Simulation summary

When the (011) surface of Cr3Nb9S16 (space group P21) is calculated with r²SCAN, the surface energy σ is 1.1 J m-2. We ran r²SCAN on the (01-1) surface of Y11AgNb3ReO28 (space group P1) (remark: may be polar) and found that its surface energy σ is 0.9 J m-2. We ran r²SCAN on a (112)-oriented surface of AsIrTa (space group Pnma) (remark: perhaps lowered by a distortion) and found that its surface energy σ is 0.8 J m-2. We ran r²SCAN on a (301)-oriented surface of Ga2S5Zn2 (space group C2) and found that its surface energy σ is 0.5 J m-2. We ran r²SCAN on a (2-1-12)-oriented surface of AsCeGeO6 (space group P312) and found that its surface energy σ is 1.1 J m-2. When a (10-10)-oriented surface of N2TiZr (space group P63/mmc) is calculated with r²SCAN, the surface energy σ is 1.9 J m-2. When a (-134)-oriented surface of AlAs12In14Sb3 (space group P1) is calculated with r²SCAN, the surface energy σ is 0.6 J m-2. We ran r2SCAN+rVV10 on the (15-2) surface of Mg4ZnO5 (space group C2/c) and found that its surface energy σ is 1.2 J m-2. When the (10-17) surface of TlInO2 (space group R-3m) is calculated with r²SCAN (remark: may be polar), the surface energy σ is 0.6 J m-2. We ran r²SCAN on a (20-23)-oriented surface of LaPdSb (space group P63mc) and found that its surface energy σ is 1.0 J m-2. When a (010)-oriented surface of La4O16PV3 (space group P1) is calculated with r²SCAN, the surface energy σ is 0.6 J m-2. We ran r²SCAN on the (11-23) surface of Fe8Ga (space group R-3) and found that its surface energy σ is 2.4 J m-2.